NbZr₂TiN₄ in Pmm2, no. 25 / r2SCAN+SOC / near-Fermi-level density of states (DOS, window half-width ≈ 0.2 eV): 0.360 states/eV per atom
ScAgGa₂ in P4/mmm, no. 123 / optB86b-vdW / near-Fermi-level density of states (DOS, window half-width ≈ 0.2 eV): 0.509 states/eV per atom / mean Fermi velocity ⟨vF⟩: 6.338 10⁵ m/s